r2SCAN+U predicts that Cu<sub>5</sub>Zn<sub>6</sub>V<sub>6</sub>O<sub>26</sub> (P-1, No. 2) has an I<sub>IR</sub> of the most intense line of 3493 km/mol per formula unit, a summed intensity of all IR-active modes per unit volume of 67.42 km/mol per Å³, a ratio of strongest-line to total infrared intensity (I<sub>max</sub>/I<sub>tot</sub>) of 10 % and a highest Γ-point phonon frequency without LO–TO splitting of 948 cm-1.